Computed values

According to r²SCAN, BaGaGeH (#156) has a rms displacement along one axis at 0 K (Ba) of 0.039 Å, a rms displacement along one axis at 0 K (Ga) of 0.044 Å, a rms displacement along one axis at 0 K (Ge) of 0.044 Å and a rms displacement along one axis at 0 K (H) of 0.134 Å.
At the r2SCAN+U and HSE06 level, AgMnO2 (#12) shows a highest polar longitudinal frequency of 703 cm-1.
At the HSE06 + spin-orbit coupling level, holes in RbSrCl3 (#62) (remark: The holes are so heavy that they may hop rather than move in bands, which the calculation assumes) shows a Seebeck coefficient at 900 K (doping 1e+18 per cm³) of 902 μV/K, a Seebeck coefficient at 900 K (doping 1e+19 per cm³) of 704 μV/K, a Seebeck coefficient at 900 K (doping 1e+20 per cm³) of 506 μV/K and a Seebeck coefficient at 900 K (doping 1e+21 per cm³) of 312 μV/K.
At the r2SCAN + spin-orbit coupling level, holes in TiCoP (#62) (remark: The undoped crystal's own electrons and holes change the coefficient by 10 μV/K or more up to 10²¹ per cm³ at 300 K, up to 10²¹ at 600 K and up to 10²¹ at 900 K, and the second set's often at heavier doping and lower temperature too. Those values, of which some even have their sign reversed, hang on the overlap, and on giving electrons and holes the same relaxation time. r2SCAN can close a real gap. HSE06 gives these bands no gap) shows a highest power factor over relaxation time (300 K) of 7.6 ×10¹⁰ W/(m K² s), a highest power factor over relaxation time (600 K) of 3.9 ×10¹⁰ W/(m K² s) and a highest power factor over relaxation time (900 K) of 1.4 ×10¹⁰ W/(m K² s).
According to r2SCAN + spin-orbit coupling, electrons in ZnIn2Se2S2 (P1) has a Seebeck coefficient at 600 K (doping 1e+18 per cm³) of -370 μV/K, a Seebeck coefficient at 600 K (doping 1e+19 per cm³) of -184 μV/K and a Seebeck coefficient at 600 K (doping 1e+20 per cm³) of -60 μV/K.
According to HSE06 + spin-orbit coupling, holes in magnesium sulphide (#160) has a Seebeck coefficient at 300 K (doping 1e+18 per cm³) of 613 μV/K, a Seebeck coefficient at 300 K (doping 1e+19 per cm³) of 417 μV/K, a Seebeck coefficient at 300 K (doping 1e+20 per cm³) of 235 μV/K and a Seebeck coefficient at 300 K (doping 1e+21 per cm³) of 104 μV/K.
According to r²SCAN, hexagonal lithium cadmium borate has a mean longitudinal polar phonon of 66 meV.
At the r²SCAN level, CaSc2O4 (Pnma) (at 600 K) shows a frequency below which heat is carried (50%) of 106 cm-1 and a frequency below which heat is carried (90%) of 299 cm-1.